First-principles data

According to transition-state theory on optB88-vdW//r2SCAN+rVV10 (no better than guessing on published processes), the initial uptake of HfI4 with no inhibitor on bare C54-TiSi2(001) versus amorphous SiO2 with 4.1 OH per nm² (precursor at 10 Pa) (remark: r2SCAN+rVV10 missed its lab check on sticking probabilities; first steps on ideal surfaces, not a film's selectivity; one patch of a glass that a learned potential made; the reference surface relaxed to a lower form; the slab has a lower form; this approach missed its lab check on selectivity; uptake on TiSi2(001) may be too high) has a log10 of the uptake rate on TiSi2(001) over that on SiO2 (150 °C) of 0.0, a log10 of the uptake rate on TiSi2(001) over that on SiO2 (250 °C) of 0.0 and a log10 of the uptake rate on TiSi2(001) over that on SiO2 (350 °C) of 0.0.